Simulation summary

Within r2SCAN meta-GGA, Cr on Mo's site in Mo2N [I41/amd] (remark: not checked against measurements; the host's order may not be its lowest; the perfect host can distort, which makes this less sure; the ideal crystal is unstable in this method; may not be converged with the cell's size) is found to have a solution energy of Cr relative to bulk Cr and bulk Mo of -0.52 eV.

An N atom (in C4H13N2OTi; bonded to 2 C and Ti) of the adsorbed product of the step O-Ti(NMe2)3* + H2O → O-Ti(NMe2)2(OH)* + HNMe2 (earlier: Ti(NMe2)4 binds at O-H and loses NMe2 as HNMe2) on amorphous InGaZnO4 surface with OH at an areal density of 6.9 nm⁻² (at a coverage of 0.86/nm²) was studied in PBEsol ΔSCF on r2SCAN+rVV10 geometries (remark: not checked against measurements; one small patch, and a learned potential made the glass; the surface is metastable, as it has a lower form; the product may have lower forms), where its N 1s core-level shift (CLS) referenced to N bonded to 2 C and Ti in a free Ti(NMe2)4 molecule equals -0.18 eV.

the hydrolysis of the Si–Br bond in Si(SiH3)3–Br (a cluster model of halogen-etched silicon) in aqueous solution (associative mechanism, in pure water, 2 extra water molecules treated explicitly) was studied in ωB97M-V/SMD//B3LYP-D4 (remark: this method missed its lab check; rough, as its top isn't a saddle), where its free energy of activation ΔG_act (25 °C, max. rise from reactants or any prior minimum) equals 25.4 kJ/mol and its log₁₀(k_TST/s⁻¹) per bond (pure H₂O, 25 °C) equals 8.3.

An Ag dopant on an Al site in Al5Y3O12 garnet (16a site, 6-fold coordinated by O, average neighbour distance 1.92 Å, with elemental reservoirs) was studied in r2SCAN with HSE06 band edges (remark: not checked against measurements), where its formation energy (EF = Eg/2) equals 9.35 eV and its most stable charge state with the Fermi level at midgap equals -1 e.

Within r2SCAN+rVV10 on r2SCAN geometries, one impact of a neutral 25 eV Ar atom on Si(100)-(2×1), with one H on each dimer atom, after adding 2.5 HCl per nm² (at normal incidence, lateral offsets 0.89 Å from H (0.8 Å down from the top) and 0.40 Å from Si (2.1 Å down from the top), surface at 0 K, at F_max on the projectile) (remark: not checked against measurements; one trajectory, not a mean) is found to have an E_pot relative to the resting slab plus the isolated projectile of 11.54 eV.

Within r2SCAN+rVV10, a bilayer of boron phosphide on WSSe (Se-W-S from the bottom) in AbA Cb stacking (stacking sequence read from the bottom up, capital letters denote anions, lattice-matched by strain) (remark: not checked against measurements) is found to have an energy of the valence band top at K measured from the vacuum level above of -5.371 eV, a share of the VBM partial charge density in layer 1 from the bottom of 15 %, a share of the VBM partial charge density in layer 2 from the bottom of 85 %, an EC(K) − E_vac,top of -4.269 eV, a share of the CBM partial charge density in layer 1 from the bottom of 2 % and a share of the CBM partial charge density in layer 2 from the bottom of 98 %.

Within harmonic transition-state theory on rev-vdW-DF2, the reaction Al(C2H5)* + H* → Al* + C2H6* on Al/Cu-terminated η2-CuAl(001) (axes b < c < a) (remark: this method missed its lab check on barriers; a lower minimum lies just before the saddle) is found to have a 200 °C forward rate constant per site at unit coverages, log10(k/s⁻¹) of -0.5, a 300 °C forward rate constant per site at unit coverages, log10(k/s⁻¹) of 1.8 and a 400 °C forward rate constant per site at unit coverages, log10(k/s⁻¹) of 3.4.

Within r2SCAN meta-GGA, a Ga atom (neighbours O at 1.78, 1.91 and 1.92 Å; H at 1.59 Å; nearest metal Ga at 2.97 Å; 1.59 Å from the defect) at an O vacancy holding one H (charge +1; as H on metal; the missing O was bonded to 4 Ga; nearest metals Ga at 1.9 Å, Ga at 2.2 Å, Ga at 2.3 Å, Ga at 2.5 Å and Ga at 3.3 Å) in amorphous InGaO_x (In/Ga = 1/5) (remark: not checked against measurements; a learned potential made the glass; without the cell's charged background, about 0.2 eV higher per unit of positive charge; with the core hole its sign may differ) is found to have an initial-state chemical shift of the Ga 1s binding energy from its mean in the defect-free film of 0.08 eV and an initial-state ΔBE(Ga 1s) vs. the same atom without the defect of -0.11 eV.

the aqueous conversion of [Ge(C2H4O2)(OH)3]⁻ (trigonal bipyramidal, singlet, ligand bound by 2 alcohol O) to [Ge(C2H5O2)(OH)4]⁻ (trigonal bipyramidal, singlet, ligand bound by 1 alcohol O, protonated at alcohol O) (balanced by liquid water; ligand, in any protonation state: ethylene glycol) was studied in ωB97M-V/SMD//B3LYP-D4 with no outer waters (remark: not checked against measurements), where its standard-state Gibbs free energy change (25 °C) equals 25.9 kJ/mol.

the reaction Co(CH2CHCH2)(CO)3* → Co(CO)3* + CH2CHCH2* on Si-terminated CoSi2(111) precovered with 8.1 H per nm² (1.49 nm² cell) was studied in optB88-vdW//rev-vdW-DF2 (remark: the same calculation in rev-vdW-DF2 missed its lab check on clean surfaces' barriers; the layer has a lower arrangement that the search missed; a lower path may have been missed; any barrier to entering the layer is left out), where its saddle-point energy with respect to the gaseous reactant equals -1.04 eV.

Within r2SCAN meta-GGA, an O atom (bonded to 2 Ga and 2 Zn; 3.89 Å from the defect) at interstitial H (charge -1; as a hydroxyl; nearest metals Zn at 2.4 Å, Zn at 2.5 Å, Ga at 2.6 Å, Ga at 2.7 Å and Zn at 2.7 Å) in amorphous Ga-Zn oxide (Ga:Zn = 1:1) (remark: such values missed their lab check; a learned potential made the glass; metals trap two of the electrons; includes a lasting rearrangement of the glass) is found to have a C_Q(¹⁷O) of 2.41 MHz and a quadrupolar asymmetry parameter ηQ of 0.64.

An O atom (bonded to 2 In and 1 Ga; 2.51 Å from the defect) at an O vacancy holding one H (charge -1; as H on metal; the missing O was bonded to 1 In, 1 Ga and 1 Zn; nearest metals Ga at 1.5 Å, In at 1.9 Å, Zn at 2.4 Å, Ga at 3.4 Å and Ga at 3.6 Å) in a-InGaZnO (In:Ga:Zn = 2:1:1) was studied in r2SCAN meta-GGA (remark: not checked against measurements; a learned potential made the glass; it may ionize in a larger cell; metals trap two of the electrons, and in HSE06 such forms are almost never as stable as charge +1; without the cell's charged background, about 0.2 eV higher per unit of positive charge; with the core hole its sign may differ), where its initial-state chemical shift of the O 1s binding energy from its mean in the defect-free film equals -0.06 eV and its initial-state ΔBE(O 1s) vs. the same atom without the defect equals -0.15 eV.

Within DD-PBE0 on HSE06 geometries, a pair made of a La dopant on an Al site and a Mg dopant on an Al site in alpha-Al2O3 [R-3c, rhombohedral] (charge 0, spin 1/2, about C1 symmetry, nucleus: Mg with 6 O at 1.89 to 2.27 Å, part of the defect, 2.27 Å from the atom with the most spin) (remark: the sign means little, as η is near 1) is found to have a magnesium-25 quadrupole coupling constant eQV_zz/h of 8.77 MHz.

A pair made of a Sc dopant on a Hf site and a missing O atom in ZrHfO4 [Pc, monoclinic] (polar orthorhombic phase, Hf and Zr in alternate (001) planes, charge +2, spin 1/2, on the O site with 2 Hf and 1 Zr at a mean 2.11 Å, about C1 symmetry, nucleus: Zr with 7 O at 2.09 to 2.22 Å, 2.17 Å from the atom with the most spin) was studied in r2SCAN on HSE06 geometries (remark: the isotropic part lacks core polarization; in a test radical the isotropic part was over 25% off the all-electron value), where its axial hyperfine parameter b of ⁹¹Zr (defined by A∥ = a + 2b) equals 0.52 MHz.

Si on As's site next to a vacancy of Ga in zinc-blende GaAs [F-43m] (charge -1, spin 1/2, about Cs symmetry) was studied in PBEsol on HSE06 geometries (remark: this charge is never the stable one; not a gapped ground state in this method), where its net spin magnetization summed over all As sites equals 0.80 electrons, its net spin magnetization summed over all Ga sites equals 0.19 electrons and its net spin magnetization summed over all Si sites equals 0.01 electrons.

the reaction AlH(CH3)2* → AlH(CH3)* + CH3* on Al/Sc-terminated Al3Sc(111) precovered with 8.6 CH3 per nm² (1.16 nm² cell) was studied in r2SCAN+rVV10//rev-vdW-DF2 (remark: the same calculation in rev-vdW-DF2 missed its lab check on clean surfaces' barriers), where its Ea from the adsorbed reactant equals 1.33 eV and its saddle-point energy with respect to the gaseous reactant equals 0.73 eV.

Mg substituting for Co at the coincidence interface of Si-terminated CoSi2(111) with β-Si3N4(0001) (one solute atom per 0.49 nm², matched at 4:1 surface cells, rotated by 0°, Si3N4 strained by -1.2% and -1.2%) was studied in RPBE (remark: the same calculation in r2SCAN missed its lab check; an idealized interface, with no sites tried inside the Si3N4; depends on the coverage, as the cell is narrow; the fracture surfaces are metastable; includes a transfer of charge that parted faces wouldn't have), where its Rice-Wang embrittlement energy per solute atom, signed negative for embrittlers and positive for cohesion enhancers, solute ending up on the Si3N4 fracture surface equals -1.05 eV.

a Ga-site vacancy close to the interface of SiO2 on the polar Al0.25Ga0.75N faces (depth 5.8 Å into Al0.25Ga0.75N from interface 1 (metal-face Al0.25Ga0.75N(0001)/SiO2 interface), bonded to 4 N) was studied in HSE06 hybrid DFT (remark: one site in one model; this method missed its lab check), where its isotropic N-14 hyperfine coupling constant of the atom with the largest spin density, charge state 0 equals 11.9 MHz.

The reaction Zr(py)* + pyridine(g) → Zr(py)2* (py = pyridine) at a top Zr atom (originally bonded to 6 F) on non-crystalline ZrF4 (in-plane supercell area: 1.39 nm2) was studied in r2SCAN+rVV10 (remark: not checked against measurements; one site of one small amorphous model), where its ΔE_rxn for the ligand-uptake step equals -1.53 eV.

A pair made of H in an interstitial position and H in an interstitial position in β-Si3N4 (net spin moment: 0 μB for charge +2, 1 μB for charge +1) was studied in HSE06 hybrid DFT (remark: one charge is never the lowest (negative U); the pair isn't bound at some charges), where its mass-weighted atomic displacement between the relaxed +2 and +1 charge states equals 1.95 amu^½ Å and its largest atomic displacement between the +2 and +1 charge states equals 1.41 angstrom.

Within HSE06-D3(BJ)//r2SCAN+rVV10, the reaction Co* + SiF4(g) → [1 Si in Co's place, with 2 F adsorbed]* + CoF2(g) at a top Co atom (originally bonded to 5 O) on CoO(100) at zero adsorbate coverage (in-plane supercell area: 1.42 nm2) (remark: not checked against measurements) is found to have a reaction energy ΔE of the surface conversion of 2.48 eV.

Within binary-encounter-Bethe (BEB) theory on G0W0 levels//ωB97X-D3(BJ), gaseous SiF3(NH2) (name: aminotrifluorosilane) (remark: not checked against measurements) is found to have a total electron ionization cross section at 100 eV of 8.07 Å², a total electron ionization cross section at 200 eV of 7.20 Å², a total electron ionization cross section at 500 eV of 4.65 Å² and a total electron ionization cross section at 1000 eV of 2.93 Å².

Within TASK, an O vacancy close to the SiO2/GaN interface for the two polar orientations of GaN (1.2 Å deep in a-SiO2 on Ga-face GaN (0001), interface 1) (remark: one site in one model; shallow levels aren't counted) is found to have a stable charge state at the VBM of GaN of 2 e and a stable charge state at the CBM of GaN of 0.00 e.

Within RPBE//r2SCAN+rVV10, the reaction H2(g) + Cl* → H* + HCl(g) (exchange with a surface group; the molecule's H atom bonds to the surface group's Cl atom, and the rest of the molecule stays on the surface) at a surface In atom on otherwise clean InP(110) (a neighbouring P bears H, 1.47 nm² cell) (remark: not checked against measurements; the products lie above the transition state; the saddle covers only part of the step) is found to have an activation energy relative to the initial point of the path of 0.50 eV, a transition-state energy relative to the separated reactants of 0.53 eV and a maximum uphill energy along the full pathway through desorption, from any state to any later one of 0.99 eV.